Simulation summary

With r²SCAN, we obtain for tetragonal Hf₄NbC₅ (I4/m) a quadrupole coupling size (Nb) of 22.5 MHz and a highest NQR line (Nb) of 3.75 MHz. Calculations on monoclinic Y₆SbTe₃Se₂ (C2/m) with r²SCAN+rVV10 yield a colour CIELAB (L*) of 54, a colour CIELAB (a*) of 11, a colour CIELAB (b*) of 1 and a colour CIELAB (C*) of 11. With r²SCAN, we obtain for L10-ordered MnIr a colour CIELAB (L*) of 84, a colour CIELAB (a*) of -1, a colour CIELAB (b*) of -4 and a colour CIELAB (C*) of 5. With r²SCAN+rVV10, we obtain for orthorhombic CaBi₂S₄ (Pnma) a gap slope with pressure of 15.4 meV/GPa, a computed gap slope with log volume of -0.82 eV, a computed least direct gap slope with log volume of -1.16 eV and a hydrostatic bulk modulus of 53.4 GPa.